DFT results

| compound | case | method | nearest-neighbor O-Ru distance (shortest) [Å] | O solute Bader net charge [e] | Voronoi polyhedron volume of the O impurity [Å³] |
|---|---|---|---|---|---|
| interstitial O at the (8 -9 1 5)/(4 -3 -1 -15) asymmetric grain boundary (86°) of hcp Ru | site ranked 1 of 143 from the most stable by a learned potential, 0.97 solute atoms per nm² | r²SCAN | 1.97 | -1.00 | 11.6 |